crystal & space group & case & functional & remark & result \\
\hline
Ag9In5 & P3m1 & Cd substituting for In (site 4 of 5), 6.67% Cd & HSE06 & - & average DOS within approximately ±0.4 eV of the Fermi level 0.281 states/eV per atom \\
cubic Zr4N & Pm-3m & neutral Zr vacancy (V_{Zr}) (12-fold site), supercell of 40 atoms & vdW-DF3-opt2 & - & average DOS within approximately ±0.4 eV of the Fermi level 0.854 states/eV per atom \\
HfZrCGe & P-6m2 & neutral Zr vacancy, 32-atom cell & optB88-vdW & - & average DOS within approximately ±0.4 eV of the Fermi level 0.317 states/eV per atom \\
orthorhombic V2TaMoS8 & Pmm2 & - & vdW-DF-cx & - & average DOS within approximately ±0.4 eV of the Fermi level 0.494 states/eV per atom; spin polarization near the Fermi level -13.07 %; maximum site-projected spin moment 0.777 μB \\
rhombohedral Cu2Ni3Ge2 & R-3m & - & HSE06 & - & average DOS within approximately ±0.4 eV of the Fermi level 0.315 states/eV per atom \\
PtPd2Te6 & P-3m1 & - & PBEsol & - & average DOS within approximately ±0.4 eV of the Fermi level 0.441 states/eV per atom \\
tetragonal dinickel boride & I4/mcm & - & HSE12 & - & average DOS within approximately ±0.4 eV of the Fermi level 0.327 states/eV per atom \\
monoclinic Y6Bi3TeSe2 & C2/m & - & HSE06 & - & average DOS within approximately ±0.4 eV of the Fermi level 0.371 states/eV per atom \\
rhombohedral Zr2TiMoC4 & R3m & substitutional P on the C site (P_{C}) (next to 3 Mo and 3 Zr), substituted fraction x = 1/16 & r2SCAN & doubtful: the cell, or its vacuum, may be too small for this result & average DOS within approximately ±0.4 eV of the Fermi level 0.191 states/eV per atom \\
tetragonal Fe3GaAl2 & P4/mmm & substitutional Mn on the Fe site (Mn_{Fe}) (14-fold site), substituted fraction x = 1/12 & r2SCAN & doubtful & average DOS within approximately ±0.4 eV of the Fermi level 0.662 states/eV per atom; net magnetic moment of the simulation cell (spin only) 14.51 μB; maximum site-projected spin moment 3.218 μB \\
1T-niobium ditelluride & P-3m1 & - & HSE06+D3(BJ) & - & average DOS within approximately ±0.4 eV of the Fermi level 0.481 states/eV per atom \\
fcc gold & - & Cd at a substitutional site (Cd_{Au}), substituted fraction x = 1/27 & SOGGA & doubtful & average DOS within approximately ±0.4 eV of the Fermi level 0.318 states/eV per atom \\